Substitutional aluminum on the germanium site (Al_Ge) in tetragonal BeHgGeSe4 (space group I-4) (1 out of 5) was studied in HSE06 (remark: doubtful: it includes the strain energy of another functional's geometry), where its substitution energy E_sub equals -0.28 eV. tetragonal intermetallic Hf3Ru2Ga (space group P4/mmm) was studied in PET-OMAD-S (machine-learned potential), where its elastic stiffness constant C44 equals 68.47 GPa, its Poisson's ratio (Hill) equals 0.334, its polycrystalline longitudinal elastic wave velocity vl equals 4.295 km/s, its transverse sound velocity vt of the polycrystalline aggregate equals 2.145 km/s and its Debye temperature (elastic) equals 278.8 K. A (10-11)-oriented film of intermetallic SrZn2 (ca. 14 Å thick) was studied in HSE06, where its mean density of states in a window of roughly ±0.2 eV centred on EF equals 0.726 states/eV per atom. Mg7Sc7P2Se12 (space group R3) (close pair) was studied in HSE06 (remark: doubtful: it includes the strain energy of another functional's geometry), where its pair interaction energy (negative = attractive) equals -0.023 eV.